Crystal	System	Functional	Remark	d_min(O–Si), adsorbate O to surface Si [Å]	d_min(C–Mo), adsorbate C to surface Mo [Å]	d_min(C–Si), adsorbate C to surface Si [Å]	Longest O-C bond length in the adsorbate [Å]
CO2 adsorbed on the O-precovered (12.1 nm⁻²), Si-terminated (112) surface of tetragonal MoSi2	1.24 nm² cell	rev-vdW-DF2	the surface itself rearranges; the layer rearranges into a higher form than its reference, and a lower one may exist; the layer has a lower arrangement that the search missed; may include a further rebuilding of the surface	1.71	2.19	2.36	1.36